According to rev-vdW-DF2, a 180°-twisted HfSe2 bilayer with AbC AcB stacking (strain: +2% biaxial, stacking order: bottom → top, anions: uppercase) (remark: not checked against measurements) has an energy of the valence band top measured from the vacuum level above of -5.784 eV and an E_CBM − E_vac (top side) of -5.125 eV. At the r2SCAN+rVV10 level, a parallel two-layer stack with ZrSe2 (AbC) below and SnSe2 (BcA) above (registry given bottom first, anions in caps, strained to a shared lattice constant a) (remark: not checked against measurements) shows an E_VBM(Γ) − E_vac (top side) of -6.082 eV, a layer 1 character of the valence-band maximum (bottom layer = 1) of 98 %, a layer 2 character of the valence-band maximum (bottom layer = 1) of 2 %, a CB edge position (M point) vs. top vacuum level of -5.349 eV, a share of the CBM partial charge density in layer 1 from the bottom of 49 % and a share of the CBM partial charge density in layer 2 from the bottom of 51 %. At the r2SCAN+rVV10 level, a 5-layer stack of MoS2 in AbA CaC AbA BcB CbC stacking (bottom-up stacking notation, uppercase anions) (remark: not checked against measurements) shows an E_VBM(Γ) − E_vac (top side) of -5.561 eV, a layer 1 character of the valence-band maximum (bottom layer = 1) of 2 %, a layer 2 character of the valence-band maximum (bottom layer = 1) of 13 %, a layer 3 character of the valence-band maximum (bottom layer = 1) of 35 %, a layer 4 character of the valence-band maximum (bottom layer = 1) of 39 % and a layer 5 character of the valence-band maximum (bottom layer = 1) of 10 %. According to rev-vdW-DF2 with spin-orbit coupling, a 5-layer stack of WSe2 in AbA BcB CbC BcB CaC stacking (bottom-up stacking notation, uppercase anions) (remark: not checked against measurements) has a valence band edge E_v(K) relative to the vacuum above the top surface of -5.085 eV, a layer 1 character of the valence-band maximum (bottom layer = 1) of 0.00 %, a layer 2 character of the valence-band maximum (bottom layer = 1) of 0.00 %, a layer 3 character of the valence-band maximum (bottom layer = 1) of 0.00 %, a layer 4 character of the valence-band maximum (bottom layer = 1) of 1 % and a layer 5 character of the valence-band maximum (bottom layer = 1) of 99 %. According to optB86b-vdW, a bilayer of α-In2Se3 (fourfold side down) on α-In2Se3 (fourfold side up) in AcBbA BcCaB stacking (at -2% biaxial strain, sites lettered from the bottom, anions in capitals) (remark: not checked against measurements; a layer's own planes slip at some shifts, so it may keep its form only by symmetry) has an energy of the valence band top measured from the vacuum level above of -6.303 eV and an E_CBM − E_vac (top side) of -5.807 eV. At the LDA level, a 5-layer stack of BN in Ab Bc Ca Ac Ba stacking (bottom-up stacking notation, uppercase anions) (remark: not checked against measurements) shows an energy of the valence band top measured from the vacuum level above of -5.989 eV and an E_CBM − E_vac (top side) of -2.173 eV. According to r2SCAN+rVV10, single-layer In2S3 with an α-In2Se3-type structure (ε_biaxial = -4%, optimised from a polar initial guess, 4-coordinated metal side down and 6-coordinated side up) (remark: not checked against measurements; another form is lower than the polar one) has an E_VBM(Γ) − E_vac (top side) of -7.126 eV and a conduction band edge at Γ with respect to the vacuum level above the slab of -5.519 eV. According to HSE06 on r2SCAN+rVV10 geometries, bilayer Ga2Se3 in the α-In2Se3 structure with oppositely polarized layers (tetrahedral sides inward, AcBbA BcCaB stacking) (bottom-up stacking notation, uppercase anions) (remark: not checked against measurements) has a VBM energy at 0.32 of the Γ→M path referenced to the vacuum level above of -6.627 eV, a layer 1 character of the valence-band maximum (bottom layer = 1) of 3 %, a layer 2 character of the valence-band maximum (bottom layer = 1) of 97 %, a conduction band edge at Γ with respect to the vacuum level above the slab of -4.970 eV, a share of the CBM partial charge density in layer 1 from the bottom of 50 % and a share of the CBM partial charge density in layer 2 from the bottom of 50 %.